Simulation summary

W2TiMoTe8 in P3m1 by rev-vdW-DF2 => volume 25.8 Å³ per atom